{"compound": "Rb2Te", "space_group": "P6_3/mmc, hexagonal", "method": "AFQMC on cohesion (with the RPA's size correction)", "cohesive energy by AFQMC [eV per atom]": 2.45, "share of the cohesive energy that comes from correlation [%]": 37}
{"compound": "Cs2Ca2TeO6", "space_group": "C2/m", "method": "AFQMC on cohesion (with the RPA's size correction)", "cohesive energy by AFQMC [eV per atom]": 4.35, "share of the cohesive energy that comes from correlation [%]": 46}
{"compound": "BaSn3S4", "space_group": "Pm", "method": "AFQMC on cohesion (with the RPA's size correction)", "cohesive energy by AFQMC [eV per atom]": 4.01, "share of the cohesive energy that comes from correlation [%]": 46}
{"compound": "CaO3", "space_group": "Aea2, orthorhombic", "method": "AFQMC on cohesion (with the RPA's size correction)", "cohesive energy by AFQMC [eV per atom]": 4.05, "share of the cohesive energy that comes from correlation [%]": 53}
{"compound": "orthorhombic LiMgN", "method": "AFQMC on cohesion (with the RPA's size correction)", "cohesive energy by AFQMC [eV per atom]": 3.48, "share of the cohesive energy that comes from correlation [%]": 44.7}
{"compound": "Sr2Zn3As2O2", "space_group": "I4/mmm, tetragonal", "method": "AFQMC on cohesion (with the RPA's size correction)", "cohesive energy by AFQMC [eV per atom]": 3.54, "share of the cohesive energy that comes from correlation [%]": 43.3}
{"compound": "BaSrAuN", "space_group": "Cmcm, orthorhombic", "method": "AFQMC on cohesion (with the RPA's size correction)", "cohesive energy by AFQMC [eV per atom]": 3.637, "share of the cohesive energy that comes from correlation [%]": 59}
{"compound": "ordered Ba0.5Sr0.5O", "space_group": "R-3m, rhombohedral", "method": "AFQMC on cohesion (with the RPA's size correction)", "cohesive energy by AFQMC [eV per atom]": 5.122, "share of the cohesive energy that comes from correlation [%]": 38}
{"compound": "MgPt3O6", "space_group": "Cmmm, orthorhombic", "method": "AFQMC on cohesion (with the RPA's size correction)", "cohesive energy by AFQMC [eV per atom]": 4.683, "share of the cohesive energy that comes from correlation [%]": 59}
{"compound": "Sb2O5", "space_group": "C2/c", "method": "AFQMC on cohesion (with the RPA's size correction)", "cohesive energy by AFQMC [eV per atom]": 4.13, "share of the cohesive energy that comes from correlation [%]": 58, "lab value": "cohesive energy = 4.2 eV per atom"}
{"compound": "alpha-PbO2-type GeO2", "space_group": "Pbcn", "method": "AFQMC on cohesion (with the RPA's size correction)", "cohesive energy by AFQMC [eV per atom]": 5.007, "share of the cohesive energy that comes from correlation [%]": 44, "lab value": "GeO2 (phase not stated): cohesive energy = 340.9 kcal/mol, or 4.928 eV per atom (atomization energy per formula unit)"}
{"compound": "NbSbO5", "space_group": "C2/c, monoclinic", "method": "AFQMC on cohesion (with the RPA's size correction)", "cohesive energy by AFQMC [eV per atom]": 5.467, "share of the cohesive energy that comes from correlation [%]": 47}